Simulation summary

* Ti$_{3}$NSe(110) (Cmcm), film thickness 6.1 Å: r2SCAN workfunction 3.6 eV
* In$_{2}$AgNi$_{2}$, (0001) thin film, roughly 10 angstroms thick, using the ordered phase's crystallographic axes, outermost indium atoms replaced by aluminum: HSEsol+SOC workfunction 4.5 eV
* Ni$_{4}$Sc$_{3}$Y(10$\bar{1}$0) (R$\bar{3}$m), film thickness 3.8 Å: GAM workfunction 2.6 eV
* CoAgCu2 (R3m), (11-20) surface, 6.5 Å film: PBEsol workfunction 4.5 eV
* L21 Fe$_{2}$TiSi(110), film thickness 6.0 Å: HSE06 (remark: doubtful) workfunction 4.1 eV
* InIr$_{2}$Zr(100) (I4/mmm), film thickness 8.6 Å: r2SCAN workfunction 4.2 eV
* Sn$_{2}$Ga$_{3}$Au$_{8}$(100) (C2/m), film thickness 6.7 Å: PBEsol workfunction 4.6 eV
* V$_{4}$MgS$_{8}$(001) (F$\bar{4}$3m), film thickness 4.9 Å: PBEsol workfunction 5.3 eV
* Ir$_{3}$Cr(111) (Pm$\bar{3}$m), film thickness 4.4 Å: r2SCAN (remark: doubtful) workfunction 5.0 eV
* Ta$_{2}$PtSe$_{6}$ (C2/m), nanosheet, 1-layer-thick film: mBEEF (remark: doubtful) workfunction 5.3 eV
* PdRbCsSe$_{2}$(100) (Imm2), film thickness 11.5 Å: PBEsol (remark: doubtful) workfunction 2.6 eV
* Sn$_{4}$AgAuNi$_{2}$(010) (C2/m), film thickness 4.1 Å: HSE06 workfunction 4.5 eV
* Zr$_{7}$Hf$_{2}$(10$\bar{1}$0) (P$\bar{6}$2m), film thickness 7.5 Å: HSE12s workfunction 4.1 eV
* MoWTa(100) (Fmm2), film thickness 7.9 Å: rev-vdW-DF2 workfunction 4.3 eV
* DyAl3 (Pm-3m), (111) surface, 9.7 Å film: PBEsol workfunction 3.8 eV
* Ti$_{6}$GeSi$_{2}$(10$\bar{1}$0) (P$\bar{6}$2m), film thickness 5.9 Å: HSE06 workfunction 4.0 eV
* Ga$_{2}$IrLa$_{5}$(100) (Pbam), film thickness 11.9 Å: PBEsol workfunction 2.6 eV
* ScGeSe(100) (P4/nmm), film thickness 5.5 Å: PBEsol workfunction 4.1 eV
* Pt6Pd5Ga (Immm), (001) surface, 17.5 Å film: mBEEF workfunction 5.3 eV
* Sc4Au2AgGa (R-3m), (11-20) surface, 11.9 Å film: vdW-DF2 workfunction 4.1 eV
* NiRh$_{2}$Cs$_{2}$S$_{4}$(110) (Fmmm), film thickness 7.6 Å: r2SCAN workfunction 3.6 eV
* Cu$_{2}$ScSi(001) (Cmcm), film thickness 12.6 Å: BEEF-vdW workfunction 4.2 eV
* CoAuIn$_{2}$Sb$_{2}$, (11$\bar{2}$0) thin film, roughly 9 angstroms thick, using the ordered phase's crystallographic axes, outermost indium atoms replaced by tin: HSE06 workfunction 4.7 eV
* YLa$_{4}$Se$_{5}$(110) (I4/mmm), film thickness 8.9 Å: LDA workfunction 2.7 eV